Calculated properties

β-dichromium nitride was studied in DFT-LDA, where its electronic DOS in a window of about ±0.2 eV centered on the Fermi energy equals 1.014 states/eV per atom.
A sheet of SnPtSe4 (+1.5% biaxial strain in its plane) was studied in r2SCAN meta-GGA, where its computed minimum direct band gap equals 1.504 eV.
Within DFT (PBE), a freestanding sheet of NbMoSe₂Te₂ (+3% in-plane biaxial strain) (remark: doubtful) is found to have a work function Φ of 4.9 eV.
Within DFT (PBEsol), LuSi2NbO8 in I-4m2 (+3.6% biaxial strain in the (100) plane) is found to have a volume per atom of 11 A^3/atom.